Simulation summary

the gas-phase dissociation YH(vinyl)2 → Y(vinyl)2 + H was studied in B2GP-PLYP-D3(BJ)//ωB97X-D3(BJ) (remark: not checked against measurements), where its 0 K bond dissociation energy equals 3.02 eV. polar Pca2₁ Hf0.5Zr0.5O2 containing Sr on 3.12% of cation sites together with compensating O-site vacancies on 1.56% of O sites (one Zr16Hf15SrO63 quasi-random supercell as a single-domain (001) film, equibiaxial strain of -1%, Voigt axes set with 1 on the long axis and 3 on the polarization vector counted from the fluorite structure) was studied in r2SCAN+rVV10 (remark: not checked against measurements), where its piezoelectric modulus e33 equals -1.23 C/m2, its piezoelectric modulus e31 equals -1.04 C/m2, its piezoelectric modulus e32 equals -1.73 C/m2, its piezoelectric modulus e15 equals -0.13 C/m2 and its piezoelectric modulus e24 equals 0.67 C/m2. Within r2SCAN ΔSCF on HSE06 geometries, a Zn atom (bonded to 4 O at 1.92 to 2.09 Å; 2.3 Å from the defect's centre; 1.9 Å into the amorphous In3GaZn2O8 from the interface) at an O vacancy with added 2 H (charge +3; spin moment 1 μB; 1.9 Å into the amorphous In3GaZn2O8 from the interface) in a stack of amorphous In3GaZn2O8 capped with amorphous Al2O3 (remark: atoms' shifts narrowly missed their lab check; one small model of the interface; the mean of any spin-split line; includes a wider rearrangement of the stack; the passivant doesn't stay bonded at the defect) is found to have a Zn 2p BE shift vs. the same atom without the defect of 0.91 eV. Within transition-state theory on optB88-vdW//r2SCAN+rVV10, MoCl5 adsorbed on a full inhibitor layer of bis(dimethylamino)dimethylsilane (bound by SiMe2(NMe2)2 + H* → SiC4H12N* + C2H7N; 2.0 per nm²) on amorphous TiO2 with 4.1 OH/nm² (A = 1.46 nm², P = 10 Pa) (remark: not checked against measurements; one patch of a glass that a learned potential made; the adsorbed precursor is ionized, so this holds only at about one per cell; with estimated vibrations) is found to have a log10 of the equilibrium fractional coverage by the intact molecule at 400 °C, ignoring reactions of -5.9. Within HSE06 on r2SCAN geometries, an O atom (bonded to 1 Ga and 2 Zn; 1.76 Å from the defect) at interstitial H (charge -1; as a hydroxyl; nearest metals Zn at 2.2 Å, In at 2.6 Å, Ga at 2.6 Å, In at 2.7 Å and In at 2.8 Å) in amorphous InGaZnO4 quenched at 3 K/ps (remark: such values missed their lab check; a learned potential made the glass; metals trap two of the electrons, and in HSE06 such forms are almost never as stable as charge +1; includes a lasting rearrangement of the glass) is found to have a nuclear quadrupole coupling constant C_Q of ¹⁷O of 5.09 MHz. Within HSE06 ΔSCF on r2SCAN+rVV10 geometries, an O atom (bonded to 2 H, and to Si of the surface; donating an H bond to O) of intact adsorbed H2O on dehydrated amorphous SiO2 with strained, exposed Si sites and 1.4 free OH/nm² (adsorbed at a surface density of 0.69 × 10¹⁴ per cm²) (remark: its lab check passed, but had no case like this; one small patch, and a learned potential made the glass; the surface is metastable, as it has a lower form; at best metastable, as a reacted form is lower) is found to have an O 1s BE (vs. E_vac of the adsorbate-free surface, one-point calibration to experiment) of 541.68 eV and an O 1s BE shift from the substrate signal of 3.52 eV. Within LAK, Ni2Ge (space group P6_3/mmc, No. 194) (at the r2SCAN equilibrium geometry) (remark: the lattice has imaginary phonons at 295 K in one or more functionals) is found to have a Sharvin conductance per unit area through the (0001) plane of 0.786 ×10¹⁵ S/m², a Sharvin conductance per unit area through the (10-10) plane of 0.939 ×10¹⁵ S/m², a Sharvin conductance per unit area through the (11-20) plane of 0.919 ×10¹⁵ S/m² and a Sharvin conductance per unit area through the (10-11) plane of 0.887 ×10¹⁵ S/m². Within transition-state theory on optB88-vdW//r2SCAN+rVV10, the reaction MoO2Cl2 → MoOCl2* + O* at a full inhibitor layer of pyridine (bound by pyridine → C5H4N* + ½ H2; 4.7 per nm²) on clean W(110) (A = 1.48 nm², P = 10 Pa) (remark: not checked against measurements; from a constrained structure, not a true saddle; the adsorbed precursor is ionized, so this holds only at about one per cell; the inhibitors move aside, over an unknown barrier; the product can fall back, so it assumes a further step that takes 1 s; the rate leaves out the wait in a deeper state, so may be far too fast; the top may be a constrained point on the way into the layer; with estimated vibrations) is found to have a log10 of the site-normalised net rate (s⁻¹) at 250 °C, parallel reactions not considered of -4.4, a log10 of the site-normalised net rate (s⁻¹) at 400 °C, parallel reactions not considered of -6.6 and a log10 of the site-normalised net rate (s⁻¹) at 550 °C, parallel reactions not considered of -7.9. The reaction Si-H* + MoOCl4 → Si-(MoOCl4·H)* on H-passivated 4H-SiC(0001) with one H atom per top-layer Si (supercell area of 0.98 nm²) was studied in HSE06-D3(BJ)//r2SCAN+rVV10 with a ωB97M-V cluster correction (remark: r2SCAN+rVV10 missed its lab check on barriers; on the hexagonally stacked one of this polytype's two terraces), where its saddle-point energy relative to the isolated reactants equals 1.03 eV. the reaction HCOOH* → CHOH* + O* on Mo(110) precovered with 5.3 Cl per nm² (1.12 nm² cell) was studied in rev-vdW-DF2 (remark: this method missed its lab check on clean surfaces' barriers; the barrier may be too high, as the path starts above the reactants' lowest state; the layer rearranges into a higher form than its reference, and a lower one may exist; any barrier to entering the layer is left out), where its ETS relative to the gas-phase reactant equals -0.67 eV. a slab model of the antipolar orthorhombic Pbca HfO2 (201) surface (free-standing, 7 cation layers) (clean slab, indexed to a 10.0 × 5.2 × 5.0 Å bulk cell) was studied in r2SCAN+rVV10 (remark: not checked against measurements), where its cation-plane spacing d(1–2), numbered from the outermost plane, mean of top and bottom equals 1.687 Å, its cation-plane spacing d(2–3), numbered from the outermost plane, mean of top and bottom equals 1.755 Å and its cation-plane spacing d(3–4), numbered from the outermost plane, mean of top and bottom equals 1.770 Å. Within transition-state theory on PBE0-D3(BJ), the gas-phase reaction InH2(OEt) → InH3 + MeCHO (remark: not checked against measurements; the saddle lies below the separated products) is found to have a log10 k∞ (s⁻¹) at 200 °C of 1.3, a log10 k∞ (s⁻¹) at 300 °C of 3.4 and a log10 k∞ (s⁻¹) at 400 °C of 4.8.